DFT results

[r2SCAN] C5Ta2W3 [#187], neutral V_{C} defect (next to 6 Ta), periodic cell with 40 atoms: average outward displacement of the defect's nearest neighbors = 0.051 Å, largest displacement of a host atom = 0.051 Å
[HSE06] As2BaMnO8 [#12], neutral V_{As} defect, periodic cell with 36 atoms (remark: not the ground state; doubtful): average outward displacement of the defect's nearest neighbors = -0.382 Å, largest displacement of a host atom = 1.716 Å